Task: estimate the optB88-vdW//rev-vdW-DF2 result for the reaction WCl5(g) + 5/2 H2(g) → W(s) + 5 HCl(g) (remark: this method missed its lab check, putting depositions too far uphill).
Answer: ZPE-uncorrected reaction energy (electronic energies only) 1.07 eV, Δ<sub>r</sub>G at 200 °C, p<sub>i</sub> = 1 bar for every gas 0.07 eV, Δ<sub>r</sub>G at 300 °C, p<sub>i</sub> = 1 bar for every gas -0.14 eV and Δ<sub>r</sub>G at 400 °C, p<sub>i</sub> = 1 bar for every gas -0.35 eV